DFT results

Cu<sub>16</sub>CdZn<sub>7</sub>Si<sub>7</sub>PoTe<sub>32</sub> (space group Cm); HSEsol; energy of formation: -0.26 eV per atom